DFT results

Compound  Space group  Theory  Result
Al$_2$B$_2$Co$_5$Ge  P4/mbm  r²SCAN  occupation n_3d per Co atom 8.0; band center ε_3d − E$_F$ of occupied Co states -2.34 eV; occupation n_3p per Al atom 2.2; band center ε_3p − E$_F$ of occupied Al states -5.17 eV; occupation n_4s per Ge atom 1.3; band center ε_4s − E$_F$ of occupied Ge states -10.31 eV
KSe$_2$SnTl  C2/m  r²SCAN+rVV10  occupation n_3p per K atom 6.0; mean energy of the filled potassium 3p states measured from the valence band edge -14.14 eV; occupation n_6s per Tl atom 1.8; mean energy of the filled thallium 6s states measured from the valence band edge -4.77 eV; occupation n_6p per Tl atom 1.1; occupation n_5s per Sn atom 1.7
CuNiRh$_4$  P4/mmm  r²SCAN  occupation n_3d per Ni atom 8.7; band center ε_3d − E$_F$ of occupied Ni states -2.23 eV; occupation n_4d per Rh atom 8.2; band center ε_4d − E$_F$ of occupied Rh states -2.98 eV; occupation n_3d per Cu atom 9.7; band center ε_3d − E$_F$ of occupied Cu states -2.74 eV
CoNbNi$_6$  C2/m  r²SCAN  occupation n_4d per Nb atom 4.4; band center ε_4d − E$_F$ of occupied Nb states -3.43 eV; occupation n_3d per Co atom 7.6; band center ε_3d − E$_F$ of occupied Co states -3.20 eV; occupation n_3d per Ni atom 8.8; band center ε_3d − E$_F$ of occupied Ni states -2.19 eV
MgRh$_9$V$_2$  P4/mmm  r²SCAN  occupation n_3d per V atom 3.7; band center ε_3d − E$_F$ of occupied V states -2.34 eV; occupation n_4d per Rh atom 8.2; band center ε_4d − E$_F$ of occupied Rh states -2.90 eV
Al$_4$Ga$_3$PdSr$_2$  P$\bar{4}$m2  r²SCAN  occupation n_3p per Al atom 2.2; band center ε_3p − E$_F$ of occupied Al states -3.24 eV
Cr$_4$Te$_8$Ti  P$\bar{3}$m1  r²SCAN+rVV10  occupation n_5p per Te atom 4.4; band center ε_5p − E$_F$ of occupied Te states -3.03 eV
Au$_5$GaIn  P4/mmm  r²SCAN  occupation n_5d per Au atom 9.7; band center ε_5d − E$_F$ of occupied Au states -4.65 eV; occupation n_5s per In atom 1.3; band center ε_5s − E$_F$ of occupied In states -6.16 eV; occupation n_5p per In atom 2.3; band center ε_5p − E$_F$ of occupied In states -4.25 eV
Cs$_2$KO$_3$Tl  C2/m  r²SCAN+rVV10  occupation n_5p per Cs atom 5.9; mean energy of the filled cesium 5p states measured from the valence band edge -7.78 eV; occupation n_3p per K atom 6.0; mean energy of the filled potassium 3p states measured from the valence band edge -12.31 eV; occupation n_6s per Tl atom 1.0; mean energy of the filled thallium 6s states measured from the valence band edge -4.54 eV
La$_2$SnTe$_4$  C2/m  r²SCAN+rVV10  occupation n_5d per La atom 1.8; occupation n_4f per La atom 0.2; mean energy of the filled lanthanum 4f states measured from the valence band edge -1.28 eV; occupation n_5s per Sn atom 1.9; mean energy of the filled tin 5s states measured from the valence band edge -5.68 eV; occupation n_5p per Sn atom 1.8
Au$_3$Ba$_2$GaSn$_4$  P$\bar{4}$m2  r²SCAN  occupation n_4p per Ga atom 2.2; band center ε_4p − E$_F$ of occupied Ga states -3.61 eV; occupation n_5s per Sn atom 1.6; band center ε_5s − E$_F$ of occupied Sn states -7.31 eV; occupation n_5p per Sn atom 3.1; band center ε_5p − E$_F$ of occupied Sn states -2.89 eV
C$_{11}$H$_{10}$ClCuN$_3$O$_2$  P$\bar{1}$  r²SCAN+rVV10  occupation n_2p per N atom 3.4; mean energy of the filled nitrogen 2p states measured from the valence band edge -5.44 eV; occupation n_1s per H atom 0.6; mean energy of the filled hydrogen 1s states measured from the valence band edge -6.32 eV; occupation n_3p per Cl atom 5.7; mean energy of the filled chlorine 3p states measured from the valence band edge -1.38 eV
Ba$_2$OSiSr  P4/mmm  r²SCAN+rVV10  occupation n_5p per Ba atom 5.9; band center ε_5p − E$_F$ of occupied Ba states -13.96 eV; occupation n_3p per Si atom 4.2; band center ε_3p − E$_F$ of occupied Si states -1.13 eV; occupation n_2p per O atom 5.3; band center ε_2p − E$_F$ of occupied O states -4.26 eV
BRu$_2$Zn  Cmcm  r²SCAN  occupation n_4d per Ru atom 7.4; band center ε_4d − E$_F$ of occupied Ru states -2.72 eV; occupation n_3d per Zn atom 9.9; band center ε_3d − E$_F$ of occupied Zn states -7.12 eV; occupation n_2p per B atom 2.4; band center ε_2p − E$_F$ of occupied B states -4.13 eV
CrIn$_5$Zr  P4/mmm  r²SCAN  occupation n_5p per In atom 2.1; band center ε_5p − E$_F$ of occupied In states -3.53 eV
Mg$_4$ScY$_3$  P4/mmm  r²SCAN  occupation n_4d per Y atom 2.5; band center ε_4d − E$_F$ of occupied Y states -1.09 eV; occupation n_3d per Sc atom 2.0; band center ε_3d − E$_F$ of occupied Sc states -0.87 eV
CoNi$_5$Pt$_6$  Cmmm  r²SCAN  occupation n_3d per Co atom 7.6; band center ε_3d − E$_F$ of occupied Co states -2.98 eV; occupation n_3d per Ni atom 8.7; band center ε_3d − E$_F$ of occupied Ni states -2.08 eV; occupation n_5d per Pt atom 9.0; band center ε_5d − E$_F$ of occupied Pt states -3.75 eV
Cu$_2$Mo$_3$O$_{12}$Rb$_2$  C2/c  r²SCAN+U  occupation n_2p per O atom 4.8; mean energy of the filled oxygen 2p states measured from the valence band edge -2.20 eV
B$_2$MnRu$_5$Zr$_2$  P4/mbm  r²SCAN  occupation n_2p per B atom 2.5; band center ε_2p − E$_F$ of occupied B states -4.03 eV
Cu(O2)F  Pmn21  r²SCAN  occupation n_3d per Cu atom 9.2; mean energy of the filled copper 3d states measured from the valence band edge -2.42 eV; occupation n_2p per O atom 4.1; mean energy of the filled oxygen 2p states measured from the valence band edge -5.44 eV; occupation n_2p per F atom 5.7; mean energy of the filled fluorine 2p states measured from the valence band edge -4.75 eV
C6H4AgN3O3  P21/c  r²SCAN+rVV10  occupation n_4d per Ag atom 9.9; mean energy of the filled silver 4d states measured from the valence band edge -1.56 eV; occupation n_2p per C atom 2.6; mean energy of the filled carbon 2p states measured from the valence band edge -5.41 eV; occupation n_2p per O atom 4.5; mean energy of the filled oxygen 2p states measured from the valence band edge -3.65 eV
BiCdCs  P4/nmm  r²SCAN+rVV10  occupation n_6p per Bi atom 4.5; band center ε_6p − E$_F$ of occupied Bi states -1.78 eV
CoPdSn4  R-3m  r²SCAN  occupation n_3d per Co atom 8.1; band center ε_3d − E$_F$ of occupied Co states -1.50 eV; occupation n_4d per Pd atom 9.3; band center ε_4d − E$_F$ of occupied Pd states -3.92 eV; occupation n_5s per Sn atom 1.4; band center ε_5s − E$_F$ of occupied Sn states -7.67 eV
Ba$_3$Bi$_2$Sb$_2$Zn$_2$  C2/m  r²SCAN+rVV10  occupation n_5p per Ba atom 6.0; band center ε_5p − E$_F$ of occupied Ba states -13.80 eV; occupation n_3d per Zn atom 10; band center ε_3d − E$_F$ of occupied Zn states -7.28 eV; occupation n_6s per Bi atom 1.9; band center ε_6s − E$_F$ of occupied Bi states -10.54 eV
La2Pt4Ga5  Fmmm  r²SCAN  occupation n_5d per La atom 2.0; band center ε_5d − E$_F$ of occupied La states -2.76 eV; occupation n_4f per La atom 0.2; band center ε_4f − E$_F$ of occupied La states -2.08 eV; occupation n_5d per Pt atom 8.9; band center ε_5d − E$_F$ of occupied Pt states -3.56 eV
Cr$_2$K$_2$O$_8$Sr  R$\bar{3}$m  r²SCAN  occupation n_3p per K atom 6.0; mean energy of the filled potassium 3p states measured from the valence band edge -10.81 eV; occupation n_3d per Cr atom 3.9; mean energy of the filled chromium 3d states measured from the valence band edge -3.44 eV; occupation n_2p per O atom 4.8; mean energy of the filled oxygen 2p states measured from the valence band edge -1.82 eV
CuF$_8$In$_2$  C2/m  r²SCAN+U  occupation n_3d per Cu atom 9.1; mean energy of the filled copper 3d states measured from the valence band edge -2.70 eV; occupation n_5s per In atom 0.4; mean energy of the filled indium 5s states measured from the valence band edge -5.56 eV; occupation n_5p per In atom 0.5; mean energy of the filled indium 5p states measured from the valence band edge -3.86 eV
KBa2Ta3O10  P4/mmm  r²SCAN  occupation n_3p per K atom 6.0; mean energy of the filled potassium 3p states measured from the valence band edge -11.95 eV; occupation n_5p per Ba atom 5.9; mean energy of the filled barium 5p states measured from the valence band edge -10.15 eV; occupation n_5d per Ta atom 2.4; mean energy of the filled tantalum 5d states measured from the valence band edge -3.37 eV
Sc6ZnGa5  Cmmm  r²SCAN  occupation n_3d per Sc atom 2.0; band center ε_3d − E$_F$ of occupied Sc states -1.91 eV; occupation n_3d per Zn atom 9.9; band center ε_3d − E$_F$ of occupied Zn states -7.55 eV; occupation n_4s per Ga atom 1.2; band center ε_4s − E$_F$ of occupied Ga states -6.75 eV
Cu3RhF8  P1  r²SCAN+U  occupation n_3d per Cu atom 9.4; mean energy of the filled copper 3d states measured from the valence band edge -3.59 eV; occupation n_4d per Rh atom 7.1; mean energy of the filled rhodium 4d states measured from the valence band edge -3.13 eV; occupation n_2p per F atom 5.6; mean energy of the filled fluorine 2p states measured from the valence band edge -5.79 eV
AsSe$_6$Zr$_2$  C2/m  r²SCAN+rVV10  occupation n_4d per Zr atom 2.7; occupation n_4s per As atom 1.8; band center ε_4s − E$_F$ of occupied As states -10.53 eV; occupation n_4p per As atom 2.7; occupation n_4p per Se atom 4.4; band center ε_4p − E$_F$ of occupied Se states -2.20 eV
Cs$_2$F$_7$Nb  C2/c  r²SCAN  occupation n_5p per Cs atom 6.0; mean energy of the filled cesium 5p states measured from the valence band edge -4.52 eV; occupation n_4d per Nb atom 2.1; mean energy of the filled niobium 4d states measured from the valence band edge -3.40 eV; occupation n_2p per F atom 5.6; mean energy of the filled fluorine 2p states measured from the valence band edge -1.68 eV